| compound | case | method | remark | bond length Cl-Sn [Å] | bond length Cl-Ni (to the surface) [Å] | height above the adsorbate-free surface's top heavy atom [Å] |
|---|---|---|---|---|---|---|
| bare, unpassivated NiSi(010) (space group No. 62, Pnma setting, b shortest) | Cl atom (in Cl2Sn; bonded to Sn, and to Ni of the surface) of reacted SnCl4 (split into Cl2Sn (on Ni and Si) and 2 × Cl (on Si)), θ = 0.89 nm⁻² | r2SCAN+rVV10 | the thin slab distorts; the surface is metastable, as it has a lower form; other products may be lower | 2.60 | 2.29 | 2.5 |